Simulation summary

With RPBE, we obtain for Ta substituting for Co at the Σ11 (113)[1-10] symmetric tilt grain boundary in fluorite CoSi2 (one solute atom per 0.94 nm²) (remark: not checked against measurements) a segregation energy from a substitutional site in bulk CoSi2 (negative if bound) (most stable site) of -1.59 eV.